Computed values

Ti5Ta3Al2B8C2 [P63/mmc]; r2SCAN meta-GGA; volume per atom 10.8 Å^3/atom
PbIn32Sn8S31 [R3]; HSEsol; volume per atom 26.6 Å^3/atom
MgSc6N7 [R-3]; r2SCAN meta-GGA; volume per atom 11.3 Å^3/atom
Bi2Sn2O7 [P212121]; r2SCAN meta-GGA; volume per atom 14.0 Å^3/atom
Cd4(BH4)I7 [P3m1]; r2SCAN+rVV10; volume per atom 26.6 Å^3/atom
ZrTe2O8 [P21], non-spin-polarized; r2SCAN meta-GGA; volume per atom 11.9 Å^3/atom
Ca3SnTe4 [Pm-3m]; r2SCAN+rVV10; volume per atom 31.9 Å^3/atom
Zn2Be3Ge2Si3N10 [Pmc21]; HSE06 hybrid DFT; volume per atom 9.4 Å^3/atom